Calculated properties

With LC-ωPBE-D3(BJ)/SMD//B3LYP-D4, we obtain for Si–Si scission by OH⁻(aq) at SiH(OH)-Si in a Si(100) cluster model (edge site, H-terminated Si10 cage) (3 further explicit waters, etchant at 1 mol/L, associative path) (remark: this method missed its lab check; the change with temperature is unreliable) a log10(k$_{Eyring}$/s⁻¹) per bond at 80 °C with 1 mol/L etchant of 3.7.

With r2SCAN + defect scattering theory, we obtain for bromine on a lattice site in Mo in Im$\bar{3}$m, No. 229 a Δρ$_{0}$/c in the dilute limit of 8.53 μΩ cm per at.%.

Calculations on perovskite SrTiO3 with 4 Ca for Sr in 8 formula units (one quasi-random cell, (110) film at +2% biaxial strain, space group P1, pseudocubic axes a ≤ b) with PBEsol on r2SCAN+rVV10 geometries (remark: this method missed its lab check; for one orientation of the dopants) yield an electronic dielectric constant along a of 5.97, a high-frequency dielectric constant along b of 5.47 and an ε$_{∞}$ along c of 5.80.

With HSE06 on r2SCAN geometries, we obtain for an O atom (bonded to 2 In and 1 Ga at 1.79 to 2.17 Å) in InGaZnO$_{4}$ in the amorphous phase (defect-free, quenched sample 4) (remark: such values missed their lab check; a learned potential made the glass) a ¹⁷O QCC (C_Q) of 3.92 MHz.

Calculations on Au on Si's site next to C on Si's site in diamond cubic Si in Fd-3m (net spin 1 μB at charge 0 and 2 μB at charge -1) with HISS (remark: the spin is unsure; such values missed their lab check) yield a vertical photoluminescence energy for electron capture at charge 0 of 0.55 eV, an optical ionization energy (vertical) for electron detrapping from charge -1 of 0.82 eV, an E$_{em}$ for hole capture at q = -1 (vertical, if radiative) of 0.60 eV and a vertical valence-band-to-defect transition energy, initial charge 0 of 0.87 eV.

Calculations on the band of the Si-N stretch of NH bonded to Hf and Si (mixed with the motion of the slab's own bonds; one mode per cell) at the reacting site after the step N-H* + HfCp(NMe2)3 → N-Hf(C5H5)(NMe2)2* + HNMe2 on β-Si$_{3}$N$_{4}$(0001) (NH$_{2}$: 6.0 nm⁻², NH: 6.0 nm⁻²) (1.5 nm² cell) with rev-vdW-DF2 (remark: not checked against measurements; the product may have lower forms) yield an infrared intensity per cell for polarization perpendicular to the surface of 150 km/mol.

With rev-vdW-DF2//PBE0-D3(BJ), we obtain for the gas-phase reaction Si(CH3)3(N(CH3)2) → Si(CH3)3(N(CH2)(CH3)) + H (remark: not checked against measurements) a Δ$_{r}$H(298 K) of 369.6 kJ/mol.

Calculations on a nitrogen interstitial in 3C-SiC (neutral, 1 unpaired electron) with DFT-PBEsol (remark: from a small supercell, whose images affect the defect strongly; rough, as its distortion may be an artifact of one k-point) yield a d$_{NN}$(N–C) of 1.38 Å, a bond-stretching force constant k between N and its nearest C neighbor of 34.6 eV/Å², a N–Si interatomic distance (2 closest Si neighbours) of 1.71 Å and a stretching force constant between nitrogen and each of its 2 nearest silicon atoms of 19.4 eV/Å².